Simulation summary

Calculations on trigonal MgI₂ (0001) on orthorhombic Zn₂SnO₄ (101) [spinel (111)] with r²SCAN+rVV10 with HSE06 band edges yield a VBO (MgI₂ relative to Zn₂SnO₄) of -1.05 eV and a CBO (MgI₂ relative to Zn₂SnO₄) of 0.276 eV.
Calculations on orthorhombic LaScO₃ (100) on tetragonal HgCdTe₂ (100) [zincblende (110)] with r²SCAN+rVV10 with HSE06 band edges yield a VBO (LaScO₃ relative to HgCdTe₂) of -2.42 eV and a CBO (LaScO₃ relative to HgCdTe₂) of 2.98 eV.
With r²SCAN+rVV10 with HSE06 band edges, we obtain for Fm-3m KCl(100) on F-43m GaSb(100) a VBO (KCl relative to GaSb) of -4.21 eV and a CBO (KCl relative to GaSb) of 1.77 eV.
With r²SCAN+rVV10 with HSE06 band edges, we obtain for cubic Ag₃PO₄ (110) on orthorhombic PbZrO₃ (100) a VBO (Ag₃PO₄ relative to PbZrO₃) of -0.544 eV and a CBO (Ag₃PO₄ relative to PbZrO₃) of -2.31 eV.
With r²SCAN+rVV10 with HSE06 band edges, we obtain for hexagonal CdS (10-10) on hexagonal MnTe (10-10) a VBO (CdS relative to MnTe) of -1.78 eV and a CBO (CdS relative to MnTe) of -0.658 eV.
With r²SCAN+rVV10 with HSE06 band edges, we obtain for cubic Ca₂Ta₂O₇ (100) on tetragonal ZrO₂ (001) a VBO (Ca₂Ta₂O₇ relative to ZrO₂) of 3.01 eV and a CBO (Ca₂Ta₂O₇ relative to ZrO₂) of 1.03 eV.
With r²SCAN+rVV10 with HSE06 band edges, we obtain for Fm-3m KCl(100) on Fm-3m Na2Te(111) a VBO (KCl relative to Na₂Te) of -3.12 eV and a CBO (KCl relative to Na₂Te) of 0.752 eV.
Calculations on tetragonal InGaAs₂ (100) [zincblende (110)] on tetragonal CdGeAs₂ (110) with r²SCAN+rVV10 with HSE06 band edges yield a VBO (InGaAs₂ relative to CdGeAs₂) of 0.0360 eV and a CBO (InGaAs₂ relative to CdGeAs₂) of 0.141 eV.